DFT results

r2SCAN gives a neutral N vacancy defect (site 2 of 3) in ordered Hf₀.₈Zr₀.₂N [No. 166] (40-atom cell, from the pure elements) (remark: doubtful: it includes the strain energy of another functional's geometry) an energy of formation of 3.5 eV.
rev-vdW-DF2 predicts that a neutral Ti vacancy in HfTiSe4 [P-3m1] (24-atom cell, from the pure elements) (remark: doubtful: it includes the strain energy of another functional's geometry) has an energy of formation of 5.6 eV.
PBEsol gives a neutral N vacancy defect in willemite-II silicon nitride [No. 220] (28-atom cell, N-rich) an energy of formation of 5.4 eV.
PBE+D3(BJ) predicts that neutral antisite As on the In sublattice in InAl₂P₂As [No. 44] (30-atom cell, from the pure elements) (remark: doubtful: it includes the strain energy of another functional's geometry) has an energy of formation of 1.6 eV.
PBE predicts that a neutral C vacancy defect in ZrTaC₂ [No. 166] (28-atom cell, from the pure elements) (remark: doubtful: it includes the strain energy of another functional's geometry) has an energy of formation of 0.8 eV.
r2SCAN predicts that a neutral O vacancy (next to 2 Ge and 1 Si) in GeSiO4 [Cmmm] (24-atom cell, from the pure elements) (remark: doubtful: it includes the strain energy of another functional's geometry) has an energy of formation of 5.2 eV.
r2SCAN gives a neutral Mg vacancy defect in spinel magnesium chromite (28-atom cell, from the pure elements) (remark: not the ground state) an energy of formation of 6.6 eV.
PBE predicts that a neutral Y vacancy defect in B1 yttrium bismuthide (32-atom cell, Y-rich) (remark: doubtful) has an energy of formation of 3.6 eV.
rVV10 predicts that a neutral Se vacancy defect (next to 3 Sb) in a sheet of GeSb₂Se₂Te₂ (28-atom cell, from the pure elements) has an energy of formation of 1.6 eV.
SevenNet-0 (machine-learned potential) gives a neutral Rb vacancy in Rb3As5O9 [P31m] (34-atom cell, from the pure elements) an energy of formation of 3.0 eV.
WC predicts that neutral antisite S on the Se sublattice in Pb₃S₂Se [No. 164] (36-atom cell, from the pure elements) (remark: doubtful: it includes the strain energy of another functional's geometry) has an energy of formation of -0.1 eV.
PBEsol gives neutral H at an interstitial site in Cu (copper) (27-atom cell, from the pure elements) an energy of formation of 0.3 eV.
PET-OMat-S (machine-learned potential) predicts that neutral C at an interstitial site in Nb (niobium) (32-atom cell, from the pure elements) has an energy of formation of -0.5 eV.
PBE predicts that a neutral Co vacancy defect in CaCo₂As₂ [No. 139] (25-atom cell, from the pure elements) (remark: doubtful) has an energy of formation of 0.2 eV.
PBE predicts that a neutral O vacancy defect (site 4 of 5) in ordered Mg₀.₂Zn₀.₈O [No. 160] (30-atom cell, from the pure elements) has an energy of formation of 3.7 eV.
r2SCAN+rVV10 gives neutral H at an interstitial site in MgNiO₂ [No. 12] (24-atom cell, from the pure elements) (remark: doubtful: it includes the strain energy of another functional's geometry) an energy of formation of 1.9 eV.
MACE-MPA-0 (machine-learned potential) gives a neutral Ni-on-Si antisite (4-fold site) in CoNiSi4 [R-3m] (24-atom cell, from the pure elements) an energy of formation of 0.1 eV.
PBE predicts that a neutral B vacancy defect in RbBe₂BO₃F₂ [No. 155] (36-atom cell, from the pure elements) has an energy of formation of 11.4 eV.
r2SCAN predicts that neutral antisite Y on the Zn sublattice in Y₂ZnS₄ thiospinel (28-atom cell, from the pure elements) has an energy of formation of -2.5 eV.
MS2 predicts that neutral antisite Y on the La sublattice in LaY₂ScO₆ [No. 146] (40-atom cell, from the pure elements) (remark: doubtful: it includes the strain energy of another functional's geometry) has an energy of formation of -0.1 eV.
SevenNet-l3i5 (machine-learned potential) gives neutral O at an interstitial site in TaNbN [No. 157] (27-atom cell, from the pure elements) an energy of formation of -2.4 eV.
PET-OMat-S (machine-learned potential) gives a neutral native N interstitial in YScGaN₃ [No. 156] (24-atom cell, from the pure elements) an energy of formation of 2.8 eV.
PET-OMat-S+D3(BJ) (machine-learned potential) gives a neutral I interstitial in γ-CuI [F-43m] (32-atom cell, I-rich) an energy of formation of 1.5 eV.
PBE gives neutral H at an interstitial site in In₆Al [No. 12] (35-atom cell, Al-rich) an energy of formation of 0.9 eV.
SevenNet-0+D3(BJ) (machine-learned potential) predicts that a neutral In vacancy (next to 1 Ga and 3 S) in In2Ga2S3Se [P3m1] (32-atom cell, from the pure elements) has an energy of formation of 2.2 eV.
PET-OMat-S (machine-learned potential) gives neutral antisite Hf on the vanadium sublattice in V₂HfSi [No. 225] (32-atom cell, from the pure elements) an energy of formation of 0.7 eV.
SevenNet-0 (machine-learned potential) predicts that a neutral P-on-Al antisite in InAlP2 [P-4m2] (32-atom cell, from the pure elements) has an energy of formation of 1.8 eV.
PBEsol predicts that a neutral Ti-on-Sr antisite in tetragonal SrTiO3 [I4/mcm] (40-atom cell, from the pure elements) has an energy of formation of 3.9 eV.
PW91 predicts that neutral antisite Sn on the Si sublattice (next to 4 Si) in ordered Sn₀.₁₂₅Si₀.₈₇₅ [No. 215] (32-atom cell, Si-rich) (remark: doubtful: it includes the strain energy of another functional's geometry) has an energy of formation of -0.1 eV.
PBE gives a neutral In vacancy defect in Cu₂InAlSe₄ [No. 164] (32-atom cell, from the pure elements) (remark: doubtful) an energy of formation of 2.8 eV.
LDA gives a neutral Te vacancy defect (next to 3 Sc) in Sc₂Ge₂Te₅ [No. 164] (36-atom cell, from the pure elements) (remark: doubtful: it includes the strain energy of another functional's geometry) an energy of formation of 3.6 eV.
r2SCAN predicts that a neutral Sc vacancy defect in ScSn₃ [No. 194] (24-atom cell, Sc-rich) (remark: doubtful: it includes the strain energy of another functional's geometry) has an energy of formation of 1.3 eV.